Simulation summary

Crystal & Space group & Case & Method & Remark & Result & observed \\
\hline
orthorhombic YZrPt2 & Amm2 & (010) face, thickness t = 5.3 Å & DFT-PBEsol & - & work function Φ 3.8 eV & - \\
ZrTi2NbN4 & R3m & (11-20) surface, 7.7 Å film & DFT-PBE & - & work function Φ 3.1 eV & - \\
Na2LiGaAs2 & Cmce & - & DFT-PBE & - & formation energy per atom -0.6 eV atom⁻¹ & - \\
CuTe & - & P substitutional on Te (P_Te) in a sheet, 25% P substitution & rSCAN & doubtful & work function Φ 4.8 eV & - \\
trigonal B3PAsSb & P3m1 & - & DFT (LDA) & - & formation energy per atom 0.1 eV atom⁻¹ & - \\
In & - & slab model of the (001) surface, around 13 angstroms thick, outermost indium swapped out for silver & DFT-PBE & doubtful & work function Φ 4.2 eV & - \\
Cd2SeTe & P3m1 & (11-20) surface, 4.5 Å film & PET-OMAD-S (machine-learned potential) & - & E_surf 0.2 J m-2 & - \\
orthorhombic ordered Si0.5Ge0.5 & Imm2 & C substitutional on Ge (C_Ge), -1.2% biaxial strain in the (110) plane, 1/16 doping & PW91 & - & calculated largest gap near E_F 0.361 eV; calculated HOMO-LUMO gap 0.361 eV & Si0.5Ge0.5 (alloy, amorphous): optical gap = 1.45 eV (film, hydrogenated a-Si,Ge:H, about 50 at.% Ge, glow discharge, Tauc plot) \\
rhombohedral AgCu3O2 & R-3m & neutral Ag antisite on the Cu site (Ag_Cu), 24 atoms per supercell & DFT (r2SCAN) & - & mean radial displacement of the defect's first coordination shell (positive outward) 0.243 Å; max. displacement of host atoms 0.243 Å & - \\
Lu2Si2O7 & C2/m & (110) surface, 15.9 Å film & hybrid DFT (HSE06) & - & conduction band minimum below the vacuum level 2.0 eV & - \\
tetragonal ordered Ta0.5Nb0.5Co3 & P4/mmm & - & DFT-PBE & - & cell parameter a 3.632 Å; c-axis lattice parameter 7.264 Å & - \\
tetragonal ordered Hf0.75Ti0.25O2 & I-42m & neutral interstitial H atom (H_i), 24-atom simulation cell, with respect to the elemental phases & SevenNet-0 (machine-learned potential) & - & formation energy E_f 1.4 eV & - \\
monoclinic ordered Si2.5Ge0.5C2 & Cm & - & GFN1-xTB (tight binding) & doubtful: it relaxed to a cell whose proportions differ from the given one's by over 8% & mean atomic volume 14 A^3/atom & - \\
NaLiTaNbO6 & C2 & - & DFT (LDA) & doubtful & electron effective mass 2.83 mₑ & - \\
TiMoSi4 & F222 & (110) surface, 6.1 Å film & DFT-PBEsol & doubtful: it includes the strain energy of another functional's geometry & E_surf 2.7 J m-2 & - \\
rhombohedral AgInTe2 & R3m & (11-20) face, thickness t = 7.0 Å & DFT (LDA) & - & conduction band minimum below the vacuum level 4.7 eV & - \\
NbPSe & Immm & (100) surface, 6.9 Å film & DFT-PBEsol & - & DOS near E_F (about ±0.2 eV) 0.606 states/eV per atom & - \\
orthorhombic Cr3AlO4Cl4 & Amm2 & two-dimensional structure, layer count 2 & DFT (LDA) & doubtful & conduction band minimum below the vacuum level 5.1 eV & - \\
monoclinic LaYSc2O6 & Cm & (010) face, thickness t = 5.1 Å & DFT (LDA) & - & conduction band minimum below the vacuum level 1.8 eV & - \\
tetragonal InP & I-4m2 & neutral P interstitial (P_i), -1.5% biaxial (001) strain, 32-atom supercell, P-rich conditions & PBE+D3(BJ) & doubtful: it includes the strain energy of another functional's geometry & formation energy E_f 2.9 eV & - \\
trigonal Ga3AsSb2 & P3m1 & (11-20) face, thickness t = 6.3 Å & DFT-PBEsol & - & DOS near E_F (about ±0.2 eV) 0.066 states/eV per atom & - \\
Si2CN4 & Aea2 & (100) surface, 8.3 Å film & DFT-PBE & - & conduction band minimum below the vacuum level 2.9 eV & - \\
monoclinic Mg3AlGaO6 & Cm & - & B3LYP & - & calculated E_g 5.2 eV & - \\
rhombohedral GeSiCSn & R3m & (11-20) face, thickness t = 5.6 Å & DFT-PBE & - & work function Φ 4.7 eV & - \\